Calculated properties

Q: What does r2SCAN+rVV10 give for I4 K1 P3 (No. 14)?
A: The K_0 is 12 GPa.

Task: estimate the r2SCAN meta-GGA result for Ir3 Mn1 (No. 221).
Answer: K_0 287 GPa

Task: estimate the r2SCAN meta-GGA result for Na1 O4 Pb2 (No. 166).
Answer: K_0 67 GPa

Q: What does r2SCAN meta-GGA give for Al1 Be2 N1 O2 (No. 164)?
A: The K_0 is 233 GPa.

Q: What does r2SCAN meta-GGA give for Al1 Au3 O4 (No. 2)?
A: The K_0 is 141 GPa.

Q: What does r2SCAN meta-GGA give for Au2 Pd1 (No. 71)?
A: The K_0 is 165 GPa.

Task: estimate the DFT (PBEsol) result for VNiRh4Ga2 (P4/mmm).
Answer: K_0 234 GPa

Q: What does r2SCAN meta-GGA give for B3 Mn1 Re6 (No. 186)?
A: The K_0 is 339 GPa.

Task: estimate the r2SCAN meta-GGA result for Ga2 In1 Mn12 V9 (No. 139).
Answer: K_0 97 GPa

Q: What does r2SCAN+rVV10 give for rubidium lead trichloride (RbPbCl₃) (No. 63)?
A: The K_0 is 24 GPa.

Task: estimate the r2SCAN+U result for Fe6 Ga1 In3 Mn1 O18 Ti1 (No. 34).
Answer: K_0 187 GPa

Task: estimate the r2SCAN+rVV10 result for B2 O5 Si1 (No. 152).
Answer: K_0 40 GPa

Task: estimate the r2SCAN meta-GGA result for Re4OsC (P-6m2).
Answer: K_0 411 GPa

Task: estimate the r2SCAN+U result for Cu5 Fe1 O13 Sc6 (No. 156).
Answer: K_0 155 GPa

Q: What does r2SCAN+rVV10 give for LiInSe2 (Pmc21)?
A: The K_0 is 36 GPa.

Task: estimate the r2SCAN+rVV10 result for metaboric acid (HBO₂) (No. 29).
Answer: K_0 91 GPa